DFT results

crystal; symmetry; case; method; result
NaGaSeS; I212121; -; r²SCAN+rVV10; "gallium 4s occupation number per atom 1.0; normalized first moment of the occupied Ga 4s projected density of states about the VBM -7.14 eV; gallium 4p occupation number per atom 1.7; selenium 4p occupation number per atom 4.7; normalized first moment of the occupied Se 4p projected density of states about the VBM -1.68 eV; sulfur 3p occupation number per atom 4.8"
ordered Ba0.5Sr0.5S; R3m; -; r²SCAN+rVV10; "mean atoms-in-molecules (AIM) basin volume for Ba 27.9 Å³; mean atoms-in-molecules (AIM) basin volume for Sr 19.1 Å³; mean atoms-in-molecules (AIM) basin volume for S 35.8 Å³"
W5Ge3; I4/mcm; -; DFT (r2SCAN); "elastic shear modulus 96.9 GPa; E 258 GPa; Poisson's ratio (μ) 0.33; ρ_calc 15.6 g/cm^3; bulk modulus B 255 GPa; universal anisotropic index 0.14"
SrOsO4; Pbcm; 189Os Mössbauer spectrum; DFT (r2SCAN); osmium isomer shift δ_IS (rel. to Ir-189 source) -0.64 mm/s
Rh3Mg3Ge; R-3m; -; DFT (r2SCAN); "plasma frequency ω_p 3.76 eV; root mean square (RMS) electron velocity on the Fermi surface 7.33 ×10⁵ m/s; ρλ 26.8 ×10⁻¹⁶ Ω m²; min. plasma freq. 3.54 eV; highest plasma frequency ω_p in any direction 3.87 eV; ρλ product along the best axis 25.2 ×10⁻¹⁶ Ω m²"
IrRb2Cs2O4; C2/m; -; DFT (r2SCAN); "elastic constant C11 45.6 GPa; elastic constant C12 22.5 GPa; elastic constant C13 15.8 GPa; elastic constant C22 72.4 GPa; elastic constant C23 12.6 GPa; elastic constant C33 54.9 GPa"
GaNi6Ta; P-6m2; -; DFT (r2SCAN); "reflectivity at 450 nm 57 %; reflectivity at 550 nm 58 %; reflectivity at 633 nm 62 %; reflectivity at 650 nm 62 %"
MgCoTiP3O12; R3c; -; r²SCAN+U shifted to the HSE06 gap; "long-wavelength index of refraction 1.83; high-frequency relative permittivity 3.36; refractive index at 589 nm 1.91; birefringence in the long-wavelength limit 0.013; birefringence at 589 nm 0.028; V-number 11"